First-principles data

Formula	Symmetry	Theory	Remark	Formation energy referenced to the Pm phases of Co$_{9}$Ag$_{2}$Cu and Ir$_{9}$Ag$_{2}$Cu [meV/atom]
Co$_{8}$IrAg$_{2}$Cu	Pm	DFT (PBE)	doubtful: it includes the strain energy of another functional's geometry	-1.921
Co$_{3}$Ir$_{6}$Ag$_{2}$Cu	Pm	DFT (PBE)	doubtful: it includes the strain energy of another functional's geometry	3.846